DFT results

r2SCAN+rVV10 gives the band of the antisymmetric Hf-Cl stretch of Cl bonded to Hf (mixed with the symmetric Hf-N stretch of NH2 bonded to Hf and Si; one mode per cell) at the reacting site after the step N-H* + HfCl4 → N-HfCl3* + HCl on SiO2(101) (α-cristobalite, 4.9 NH2/nm²) (in-plane cell area of 1.6 nm²) (remark: such values missed their lab check in r2SCAN+rVV10; one of several forms of this termination; the product may have lower forms; less sure, as it couples to atoms that were held) an ω_harm of 315 cm-1 and a ν̃_harm with H replaced by ²H of 314 cm-1.

r2SCAN+rVV10 gives a loss peak (mostly the Sn-H stretch of SnH bonded to three Si) in the infrared difference spectrum (after less before, reacting groups only, field normal to the surface, 20 cm-1 line width) of the step H* + H* → H2(g) (at neighbouring atoms of two dimers in one row (Si-H and Sn-H)) on H-terminated Si(001)-(2×1) (in-plane cell area of 2.4 nm²) (remark: the product may have lower forms) an ω_harm of 1866 cm-1.

HSE06 at r2SCAN's lattice predicts that a complex of a F interstitial and Ga-site Ca (F_i–Ca_Ga) in alpha-gallium(III) nitride (charge -1, C1 symmetry, local vibrational mode: the 3rd highest of 9, mostly of atoms other than the defect's F) (remark: may lie within the host's longitudinal optical band) has a harmonic vibrational wavenumber of 745 cm-1.

r2SCAN+rVV10 predicts that a gain peak (mostly the O-H stretch of hydrogen-bonded OH bonded to two Hf; the higher in wavenumber of 2 such) in the infrared difference spectrum (after less before, reacting groups only, field normal to the surface, 20 cm-1 line width) of the step O-H* + SiCl4 → O-SiCl3* + HCl on hydroxylated m-HfO2(-111) (2.3 terminal OH and 2.3 μ-OH per nm²) (in-plane cell area of 1.3 nm²) (remark: such values missed their lab check in r2SCAN+rVV10; the product may have lower forms) has an ω_harm of 3433 cm-1.